DFT results

* rhombohedral manganese niobium chloride (MnNbCl6) in R-3, #148: derived from Berry phases for the Born charges (r2SCAN+U) largest principal Born charge of Nb 5.16 e
* Mn3Nb6O11 in P-3m1: derived from Berry phases for the Born charges (r2SCAN+U) largest principal Born charge of Nb 4.00 e